bare siloxane-reconstructed α-quartz SiO2(0001), etch step (*O)4Si + H2O(g) → (*O)3Si(OH) + *OH (H2O breaking the Si-O back bond), A_cell = 1.44 nm² by rev-vdW-DF2//r2SCAN+rVV10 (remark: not checked against measurements) → reaction energy E_rxn of product formation at the best site located, referenced to infinitely separated reactants -0.67 eV
diamond cubic Si (Fd-3m), Al on Si's site next to Au on Si's site, charge 0, spin 1, about C3v symmetry, nucleus: Al with 3 Si at 2.43 Å and 1 Au at 2.56 Å, part of the defect, 2.56 Å from the atom with the most spin by DD-PBE0 on HSE06 geometries (remark: the ground state is unsure; the isotropic part lacks core polarization) → isotropic component of the aluminum-27 hyperfine interaction -8.90 MHz, ²⁷Al anisotropic hyperfine constant b (A∥ = a + 2b) -0.42 MHz
gallium zinc oxide (amorphous, 2 Ga per 1 Zn), O atom (bonded to 2 Ga and 1 Zn; to 2 Ga without the defect; 3.67 Å from the defect) at an O vacancy with one H 3.6 Å away (charge -1; as H on metal; the missing O was bonded to 2 Ga and 1 Zn; the metals nearest to the vacant site are Ga at 1.5 Å, Ga at 1.6 Å, Zn at 2.1 Å, Ga at 3.2 Å and Ga at 3.2 Å) by r2SCAN meta-GGA (remark: not checked against measurements; a learned potential made the glass; metals trap two of the electrons; includes a lasting rearrangement of the glass; without the cell's charged background, about 0.2 eV higher per unit of positive charge; with the core hole its sign may differ) → initial-state contribution to the O 1s binding energy shift from the average over O atoms in the defect-free film -0.50 eV, O 1s binding energy shift in the initial-state approximation, relative to the same atom without the defect -0.52 eV
IrAl (Pm-3m), free-standing 2 nm diameter [111] nanowire, 122 atoms per repeat, as Al61Ir61 by RPBE on rescaled r2SCAN geometries (remark: this method missed its lab check on elements' work functions) → Φ 4.81 eV
CuAu-I ordered As2GaIn, silicon-zinc pair (Si_{Ga}–Zn_{Ga}), q = 0, mostly random alloy modeled by alternating In/Ga (001) layers by r2SCAN meta-GGA (remark: such values missed their lab check, which had only other elements; one k-point can split like atoms by about 0.3 eV) → initial-state In 3d core-level binding-energy shift relative to the perfect crystal, averaged over 4 atoms 3.6 Å from the defect center 0.03 eV, initial-state Ga 2p core-level binding-energy shift relative to the perfect crystal, averaged over 2 atoms 4.6 Å from the defect center 0.12 eV, In 3d binding energy shift from the defect-free crystal in the initial-state approximation, for one atom 5.5 Å from the defect centre (lower value of 2 site types at this distance) -0.11 eV, initial-state chemical shift of the indium 3d binding energy, referenced to the perfect lattice, for the atom with the higher value of 2 distinct kinds lying 5.5 Å from the centre of the defect 0.13 eV, initial-state shift in Ga 2p core-electron binding energy (ΔCEBE) from its perfect-crystal value, for a single atom 6.2 Å from the defect center 0.13 eV
reaction Zr(CH3O)(MeCp)2(CH3)* → Zr(cyclo[C(CH3)CHCCHCH])(CH3O)(MeCp)(CH3)* + H* on Al-terminated D023-ZrAl3(110) by RPBE//rev-vdW-DF2 (remark: this method puts whole depositions too far uphill) → energy change of the surface reaction, each species adsorbed on its own -0.30 eV
TiSi2 (P6222), C40 structure, in shear on (11-21) along [-12-1-3], other stresses relaxed by RPBE (remark: not checked against measurements) → engineering shear strain γ_m corresponding to the stress maximum 24.5 %
Sn-doped t-HfO2 (P42/nmc, 6.25% Sn on cation sites), epitaxially strained to the (111) plane of the polar phase at +2% biaxial strain, in its own lowest-energy orientation, single Hf30Sn2O64 SQS by HSE06 on r2SCAN+rVV10 geometries (remark: not checked against measurements; the tetragonal cell is distorted, and is tetragonal only on average) → energy of the highest filled state with respect to the polar Pca2_1 film's, with the anions as the alignment reference -0.05 eV, E_CBM − E_CBM(polar Pca21 film), aligned at the anions 0.35 eV
amorphous indium gallium zinc oxide with an atomic ratio of In:Ga:Zn = 1:4:1, O atom (bonded to 1 In, 1 Ga and 1 Zn; 3.45 Å from the defect) at interstitial H (charge +1; as a hydroxyl; nearest metals Ga at 2.4 Å, Ga at 2.4 Å, Ga at 2.7 Å, In at 3.1 Å and Ga at 3.1 Å) by r2SCAN meta-GGA (remark: not checked against measurements; a learned potential made the glass; without the cell's charged background, about 0.2 eV higher per unit of positive charge; with the core hole its sign may differ) → initial-state contribution to the O 1s binding energy shift from the average over O atoms in the defect-free film 0.13 eV, O 1s binding energy shift in the initial-state approximation, relative to the same atom without the defect 0.15 eV
a-InGaZnO4 with 6.9 surface OH sites per nm², band of the rock of SiH3 bonded to O (mixed with the skeletal bend at SiH3 bonded to O; 2 modes per cell) at the reacting site before the step O-SiH3* + H2O → O-SiH2(OH)* + H2 (earlier: SiH3(NiPr2) binds at O-H and loses NiPr2 as HNiPr2), 1.2 nm² per periodic cell by GGA-PBEsol (remark: not checked against measurements; one small patch, and a learned potential made the glass) → I_IR per cell (E ⊥ surface) 27 km/mol
a Ge dangling bond (backed by two Si and one Ge) near the interface of SiO2 on relaxed Si0.5Ge0.5(001), 0.5 Å into the Si0.5Ge0.5 from interface 2, total charge 0, reaction: Ge-H + HF → Ge-F + H2 by HISS (remark: one path at one site in one model; not checked against measurements) → energy of the reaction's starting structure, taking the isolated uncharged passivated site plus HF in vacuum as zero 0.12 eV, TS energy vs. isolated neutral passivated site + HF(g) 1.82 eV, ΔE of reaction, isolated reactants to isolated products -0.09 eV
ZrO2 in space group Pca2₁ (No. 29), (101) orientation, +1% biaxial strain, uniform P reversal, polar ↔ spacer layer exchange by HSE06 on r2SCAN+rVV10 geometries (remark: not checked against measurements; may be too low, as this method's own top may lie elsewhere; another path to the same state is lower) → polarization reversal barrier 54.9 meV per formula unit
amorphous In-Ga-Zn oxide (In:Ga:Zn = 1:1:2), Zn atom (bonded to 4 O; 3.70 Å from the defect) at an O vacancy (charge 0; the missing O was bonded to 2 In, 1 Ga and 1 Zn; nearest metals Ga at 1.6 Å, In at 1.9 Å, Zn at 2.3 Å, In at 2.7 Å and Ga at 3.0 Å) by LAK on r2SCAN geometries (remark: such values missed their lab check; a learned potential made the glass; includes a lasting rearrangement of the glass) → ⁶⁷Zn C_Q -15.4 MHz
hydroxylated m-HfO2(001) (7.6 μ-OH per nm²), band of the antisymmetric Hf-O stretch of OH bonded to two Hf (mixed with the symmetric Hf-O stretch of OH bonded to two Hf; bend of OH bonded to two Hf; 4 modes per cell), 1.1 nm² per periodic cell by r2SCAN+rVV10 → average length of the stretching bonds 2.151 Å, longitudinal Cartesian force constant between the bonded atoms 5.0 eV/Å²
rutile GeO2, magnesium at an interstitial site, direction-averaged, q = +2, n_def = 1e20 cm⁻³, carrier-phonon scattering not included by HSE06 (partly with r2SCAN force constants) + T-matrix and Boltzmann transport (remark: the same calculation in r2SCAN missed its lab check on dopants that give free carriers; the defect's scattering is probably a little low) → κ_lat at 300 K with boundary scattering (L = 20 nm) 11.6 W/(m·K), κ_lat at 300 K with boundary scattering (L = 100 nm) 18.1 W/(m·K), κ_lat at 300 K with boundary scattering (L = 1000 nm) 26.1 W/(m·K)
a shorted capacitor of polar (Pca21) Hf0.5Zr0.5O2 (001) between Ti-ended TiN(111) electrodes, 8 cation planes thick, ordered alloy, rock-salt TiN strained to fit the film, abrupt single-domain model, polarization counted from cubic fluorite, polarized from bottom to top, with one added H atom in the top electrode, one per 79 Å², neutral cell, planes counted from the interface that the polarization points away from by r2SCAN+rVV10 (remark: not checked against measurements; the film became distorted at an interface) → average cation charge from Bader analysis in cation layer 7 2.54 e, average cation charge from Bader analysis in cation layer 8 1.96 e
bromine transfer from adsorbed SiBr3N(CH3)2 to the Si-terminated HfSi(210) surface (b < c < a setting) to form adsorbed SiBr2N(CH3)2 by harmonic transition-state theory on RPBE//rev-vdW-DF2 (remark: the saddle is mainly another motion than the bond's breaking; the reactant is unbound in this method, so this means little) → log10(k_1/s⁻¹), forward step, T = 200 °C 7.2, log10(k_1/s⁻¹), forward step, T = 300 °C 7.9, log10(k_1/s⁻¹), forward step, T = 400 °C 8.4
rutile O2Sn, tantalum-zinc pair (Ta_{Sn}–Zn_{Sn}), global-minimum configuration found for each charge state by DD-r2SCAN (remark: not checked against measurements) → trap level E_t − E_v (0/−) 1.56 eV, pressure coefficient of the (0/-1) charge transition level with respect to the valence band edge -3 meV/GPa, d[E_C − ε(0/-1)]/dP 57 meV/GPa
Co(10-12) surface (P6_3/mmc), vicinal, unreconstructed, terrace plane: (10-11), terrace termination: short d_12, edge termination: lowest PBEsol energy, min. CN: 7 (Co) by RPBE on rescaled PBEsol geometries (remark: not checked against measurements) → work function 4.3 eV; vs experimental value: Co (phase not stated): work function = 5 eV (clean surface in vacuum)
wurtzite AlN (P63mc), Hf on Al's site next to Zr on Al's site, charge +1, spin 1/2, about C1 symmetry, nucleus: N with 3 Al at 1.87 to 1.89 Å and 1 Zr at 2.10 Å, 2.1 Å from the atom with the most spin by DD-PBE0 on HSE06 geometries → isotropic ¹⁴N hfcc 8.54 MHz, nitrogen-14 anisotropic hyperfine parameter (A∥ − a)/2 1.88 MHz, ¹⁴N nuclear quadrupole coupling constant -0.99 MHz, net unpaired spin inside the atomic Voronoi polyhedron 0.037 electrons
thermal ALD of Rh on Rh(100) from Rh(CH2CHCHCH2)Cp, then N2H4, doses: 10 Pa for 2 s then 100 Pa for 10 s, with 5 s purges by a mean-field microkinetic model on optB88-vdW//rev-vdW-DF2 (worse than guessing on published processes) (remark: this model missed its lab check; the precursor already loosens a ligand as it lands; the model has no sink for the precursor's carbon, so any that stays limits growth; saturation is unsure, as dense layers rebuild the surface; self-limited growth, with solid C favoured) → net growth per cycle (GPC) of Rh at 400 °C 0.86 atoms/nm²
clean ZrN(100) surface after uptake of 19.1 F atoms/nm², reaction F(g) → F(surface), 0.84 nm² slab cell by r2SCAN+rVV10 (remark: not checked against measurements; a rebuilt layer, which a real surface needn't reach; the slab may be too thin) → ΔE_r averaged over coverage from 0 to this value -5.45 eV
gaseous Ru(N2), name: (dinitrogen)ruthenium by binary-encounter-Bethe (BEB) theory on G0W0 levels//ωB97X-D3(BJ) (remark: not checked against measurements) → total ionisation cross section σ_ion for 8 eV electrons 0.378 Å², total ionisation cross section σ_ion for 10 eV electrons 1.70 Å², total ionisation cross section σ_ion for 12 eV electrons 2.93 Å², total ionisation cross section σ_ion for 15 eV electrons 4.42 Å², total ionisation cross section σ_ion for 20 eV electrons 6.72 Å², total ionisation cross section σ_ion for 30 eV electrons 9.58 Å²
cyclo[CH(O)CH2CH2CHCHCH2CH2CH](ads) on Ir(100) by rev-vdW-DF2 (remark: some starts fell apart, so it may be short-lived) → net charge of the adsorbed species by Bader analysis -0.62 e, ΔΦ upon adsorption (1 adsorbate per 1.19 nm²) -1.32 eV, highest harmonic vibrational frequency of the adsorbate 2983 cm-1